1. the aqueous reaction H2O2 + SiH2(SiH3)2 → SiH2(OOH)(SiH3) + SiH4, undissociated molecules at 1 mol/L in pure water, no explicit solvent: PBE0-D3(BJ)/SMD//B3LYP-D4 (remark: checked against only a few measurements) free-energy change ΔG from reactants to products at 25 °C -34.0 kJ mol⁻¹
2. formation of CH3COOH and Si(OH)(NH2)3 from CH3C(O)OOH and SiH(NH2)3 in aqueous solution, undissociated molecules at 1 mol/L in pure water, no explicit solvent: LC-ωPBE-D3(BJ)/SMD//B3LYP-D4 (remark: checked against only a few measurements) free-energy change ΔG from reactants to products at 25 °C -452.2 kJ mol⁻¹
3. the aqueous reaction H2O + Ge(OH)3(NHGeH3) → GeH3(NH2) + Ge(OH)4, undissociated molecules at 1 mol/L in pure water, no explicit solvent: ωB97M-V/C-PCM//B3LYP-D4 (remark: checked against only a few measurements) free-energy change ΔG from reactants to products at 25 °C -17.0 kJ mol⁻¹
4. reaction between HCl and Y(OH)2(OHf(OH)3)(H2O) in water yielding HfCl(OH)3 and Y(OH)3(H2O), undissociated molecules at 1 mol/L in pure water, no explicit solvent: ωB97M-V/C-PCM//B3LYP-D4 (remark: checked against only a few measurements) free-energy change ΔG from reactants to products at 25 °C -24.8 kJ mol⁻¹
5. the aqueous reaction HF + Si(OH)(SiH3)2(SnH3) → SiF(OH)(SiH3)(SnH3) + SiH4, undissociated molecules at 1 mol/L in pure water, no explicit solvent: r²SCAN-D4/SMD//B3LYP-D4 (remark: checked against only a few measurements; the continuum hydrates HF too weakly) free-energy change ΔG from reactants to products at 25 °C -124.4 kJ mol⁻¹
6. formation of SiH3(NH2) and SiF(OH)2(NH2) from HF and Si(OH)2(NH2)(NHSiH3) in aqueous solution, undissociated molecules at 1 mol/L in pure water, no explicit solvent: r²SCAN-D4/SMD//B3LYP-D4 (remark: checked against only a few measurements; the continuum hydrates HF too weakly) free-energy change ΔG from reactants to products at 25 °C -81.1 kJ mol⁻¹
7. the aqueous reaction CH3COOH + Hf(OH)3(OHf(OH)3) → Hf(OH)3(OC(O)(CH3)) + Hf(OH)4, undissociated molecules at 1 mol/L in pure water, no explicit solvent: PBE0-D3(BJ)/SMD//B3LYP-D4 (remark: checked against only a few measurements) free-energy change ΔG from reactants to products at 25 °C 6.8 kJ mol⁻¹
8. aqueous reaction SiF(NH2)2(N(SiH3)2) + H3PO4 → SiF(NH2)2(OP(O)(OH)2) + SiH3(NHSiH3), undissociated molecules at 1 mol/L in pure water, no explicit solvent: ωB97M-V/C-PCM//B3LYP-D4 (remark: checked against only a few measurements) free-energy change ΔG from reactants to products at 25 °C -34.2 kJ mol⁻¹
9. aqueous reaction HCl + [Si(OH)3(OGa(OH)3)]⁻ → Si(OH)4 + [GaCl(OH)3]⁻, undissociated molecules at 1 mol/L in pure water, no explicit solvent: PBE0-D3(BJ)/SMD//B3LYP-D4 (remark: checked against only a few measurements) free-energy change ΔG from reactants to products at 25 °C -61.1 kJ mol⁻¹
10. formation of CH3COOH and SiH2(OH)(OSiH2F) from CH3C(O)OOH and SiH2(OH)(SiH2F) in aqueous solution, undissociated molecules at 1 mol/L in pure water, no explicit solvent: LC-ωPBE-D3(BJ)/SMD//B3LYP-D4 (remark: checked against only a few measurements) free-energy change ΔG from reactants to products at 25 °C -562.4 kJ mol⁻¹
11. the aqueous reaction H3PO4 + [BF(OH)2(OSiH3)]⁻ → [P(O)(OH)2(OBF(OH)2)]⁻ + SiH3(OH), undissociated molecules at 1 mol/L in pure water, no explicit solvent: r²SCAN-D4/SMD//B3LYP-D4 (remark: checked against only a few measurements) free-energy change ΔG from reactants to products at 25 °C -34.2 kJ mol⁻¹
12. formation of NH3 and InFCl2(H2O) from HF and InCl2(NH2)(H2O) in aqueous solution, undissociated molecules at 1 mol/L in pure water, no explicit solvent: DLPNO-CCSD(T)/CBS//B3LYP-D4 plus ωB97M-V/SMD solvation (remark: checked against only a few measurements; the continuum hydrates HF too weakly) free-energy change ΔG from reactants to products at 25 °C 10.8 kJ mol⁻¹
13. formation of HBr and GeHBr(GeH3)2 from Br2 and GeH2(GeH3)2 in aqueous solution, undissociated molecules at 1 mol/L in pure water, no explicit solvent: DLPNO-CCSD(T)/CBS//B3LYP-D4 plus ωB97M-V/SMD solvation (remark: checked against only a few measurements) free-energy change ΔG from reactants to products at 25 °C -187.7 kJ mol⁻¹
14. aqueous reaction Si(OCH3)3(CH2OC(O)(CH2CH2CH3)) + H2O → Si(OH)(OCH3)2(CH2OC(O)(CH2CH2CH3)) + CH3OH, undissociated molecules at 1 mol/L in pure water, no explicit solvent: ωB97M-V/C-PCM//B3LYP-D4 (remark: checked against only a few measurements) free-energy change ΔG from reactants to products at 25 °C -15.6 kJ mol⁻¹
15. formation of GeH4 and GeF(OH)(GeH3)(SiH3) from HF and Ge(OH)(GeH3)2(SiH3) in aqueous solution, undissociated molecules at 1 mol/L in pure water, no explicit solvent: r²SCAN-D4/SMD//B3LYP-D4 (remark: checked against only a few measurements; the continuum hydrates HF too weakly) free-energy change ΔG from reactants to products at 25 °C -43.3 kJ mol⁻¹
16. formation of InBrCl2(H2O) and SbH3 from HBr and InCl2(SbH2)(H2O) in aqueous solution, undissociated molecules at 1 mol/L in pure water, no explicit solvent: DLPNO-CCSD(T)/CBS//B3LYP-D4 plus ωB97M-V/SMD solvation (remark: checked against only a few measurements) free-energy change ΔG from reactants to products at 25 °C -30.1 kJ mol⁻¹
17. reaction between HF and In(OH)2(OGa(OH)2(H2O))(H2O) in water yielding Ga(OH)3(H2O) and InF(OH)2(H2O), undissociated molecules at 1 mol/L in pure water, no explicit solvent: ωB97M-V/SMD//B3LYP-D4 (remark: checked against only a few measurements; the continuum hydrates HF too weakly) free-energy change ΔG from reactants to products at 25 °C -8.8 kJ mol⁻¹, electronic reaction energy 20.1 kJ mol⁻¹
18. formation of H2O and Si(OH)2(SiH3)2 from H2O2 and SiH(OH)(SiH3)2 in aqueous solution, undissociated molecules at 1 mol/L in pure water, no explicit solvent: ωB97M-V/SMD//B3LYP-D4 (remark: checked against only a few measurements) free-energy change ΔG from reactants to products at 25 °C -431.0 kJ mol⁻¹, electronic reaction energy -449.5 kJ mol⁻¹
19. formation of SiF2(OOH)(SiH3) and SiH4 from SiF2(SiH3)2 and H2O2 in aqueous solution, undissociated molecules at 1 mol/L in pure water, no explicit solvent: LC-ωPBE-D3(BJ)/SMD//B3LYP-D4 (remark: checked against only a few measurements) free-energy change ΔG from reactants to products at 25 °C -83.1 kJ mol⁻¹
20. formation of Si(CH3)(OOH)(OSiH3)2 and SiH3(OH) from Si(CH3)(OSiH3)3 and H2O2 in aqueous solution, undissociated molecules at 1 mol/L in pure water, no explicit solvent: ωB97M-V/C-PCM//B3LYP-D4 (remark: checked against only a few measurements) free-energy change ΔG from reactants to products at 25 °C 27.6 kJ mol⁻¹
21. the aqueous reaction Si(OH)2(NH2)(NHSiH3) + H2O → SiH3(NH2) + Si(OH)3(NH2), undissociated molecules at 1 mol/L in pure water, no explicit solvent: DLPNO-CCSD(T)/CBS//B3LYP-D4 plus ωB97M-V/SMD solvation (remark: checked against only a few measurements) free-energy change ΔG from reactants to products at 25 °C -36.9 kJ mol⁻¹
22. reaction HF + Sn(OH)3(NHSn(OH)3) → Sn(OH)3(NH2) + SnF(OH)3 in aqueous solution, undissociated molecules at 1 mol/L in pure water, no explicit solvent: ωB97M-V/C-PCM//B3LYP-D4 (remark: checked against only a few measurements) free-energy change ΔG from reactants to products at 25 °C -39.3 kJ mol⁻¹
23. reaction HCl + Zr(OH)3(OSi(OH)3) → Si(OH)4 + ZrCl(OH)3 in aqueous solution, undissociated molecules at 1 mol/L in pure water, no explicit solvent: ωB97M-V/C-PCM//B3LYP-D4 (remark: checked against only a few measurements) free-energy change ΔG from reactants to products at 25 °C -26.6 kJ mol⁻¹
24. formation of SiH2F(OH) and GeH(GeH3)3 from HF and Ge(GeH3)3(SiH2OH) in aqueous solution, undissociated molecules at 1 mol/L in pure water, no explicit solvent: r²SCAN-D4/SMD//B3LYP-D4 (remark: checked against only a few measurements; the continuum hydrates HF too weakly) free-energy change ΔG from reactants to products at 25 °C -119.7 kJ mol⁻¹